Calculated properties

RPBE run on Ge3N4 (I-43d), neutral N vacancy, 28-atom cell, N-rich (remark: doubtful: it includes the strain energy of another functional's geometry) finished: energy of formation = 2.0 eV
GGA-PBEsol run on rock-salt cadmium(II) sulfide (Fm-3m), substitutional Zn on the Cd site, 1 out of 16 finished: calculated HOMO-LUMO gap = 0.109 eV
GGA-PBEsol run on In2HfSiO7 (Cm) (remark: doubtful) finished: directionally averaged hole effective mass (harmonic mean) = 3.104 m0
GGA-PBE run on MgZn3S3Se (R3m), (11-20) surface, 7.9 Å film finished: ionization potential = 6.0 eV